Computed values

According to vdW-DF-cx, BaSb [C2/m] has an atomic volume of 38.8 Å³ per atom.
According to LDA, Ta2Co2Al [P4/mbm] (+3% biaxial strain in the (001) plane) has an atomic volume of 14.1 Å³ per atom.
According to r²SCAN, Cs4RbAuO2Se [P4/mmm] has an atomic volume of 36.7 Å³ per atom.
According to HSE06, MgPb4SSe4 [I4/m] (-1% biaxial strain in the (001) plane) has an atomic volume of 26.7 Å³ per atom.
According to HSE06, AlGeTaO6 [P4_2nm] has an atomic volume of 9.9 Å³ per atom.
At the r²SCAN+D3(BJ) level, C5H4N2O3Se2 [P-1] (at 3 GPa) shows an atomic volume of 10.3 Å³ per atom.
At the PBEsol level, Pb3CdS4 [P4/mmm] shows an atomic volume of 24.3 Å³ per atom.
At the r²SCAN level, B20 RuGe (-0.75% uniaxial strain along [001]) shows an atomic volume of 14.3 Å³ per atom.